Calculated properties

formula  case  method  remark  impurity segregation energy from substitutional solution in bulk copper, energetically most favourable site (negative if bound) [eV]
Mg solute atom at a CSL interface of Cu(111) and W(110)  Γ = 1/1.11 atoms/nm², 10:8 interface supercell, twisted by 5.3°, W lattice strained -0.3% and -2.3%  RPBE  not checked against measurements; an idealized interface, with no sites tried inside the W  -0.16